Q: What does dielectric-dependent range-separated hybrid r2SCAN give for Co on Zr's site in free-standing monolayer 1T-ZrS2 (remark: such values missed their lab check)?
A: The transition level above valence band (+1/0) is 0.76 eV, the transition level below conduction band (+1/0) is 2.09 eV, the transition level relative to the vacuum level (+1/0) is -6.74 eV, the transition level above valence band (0/-1) is 1.18 eV, the transition level below conduction band (0/-1) is 1.67 eV and the transition level relative to the vacuum level (0/-1) is -6.32 eV.

Q: What does HISS give for a native N interstitial in wurtzite AlN (spin-polarized, total moment 2 μB at charge state +1 and 1 μB at charge state 0) (remark: this method missed its lab check)?
A: The transition level above valence band (+1/0) is 2.67 eV and the transition level below conduction band (+1/0) is 3.95 eV.

Q: What does HSE06 give for a complex of a Cd dopant on a Ga site and an As dopant on a N site in wurtzite GaN (lowest-energy structure taken separately for each charge) (remark: the pair may not be bound; its two charges lie on unlike sites or axes; not checked against measurements)?
A: The transition level above valence band (0/-1) is 1.59 eV, the pressure coefficient of the transition level's height above the valence band (0/-1) is 9 meV/GPa and the pressure coefficient of the transition level's depth below the conduction band (0/-1) is 29 meV/GPa.

Task: estimate the r2SCAN with HSE06 band edges result for a Co interstitial in HfSiO$_4$ [I4$_1$/amd, tetragonal] (remark: a lower state may be missing; less sure for a partly filled d or f shell; an unsure finite-size correction; the host's gap may be too narrow).
Answer: transition level above valence band (+3/+2) 1.61 eV and transition level below conduction band (+3/+2) 5.63 eV